Compound  Symmetry  Case  Method  Average volume per atom [A^3/atom]
HgZnMg₂SSe₃  No. 6  at 2 GPa  r2SCAN  24.4
MnAl2Ge  Cmcm  spins alternating (100) planes  r2SCAN  15.1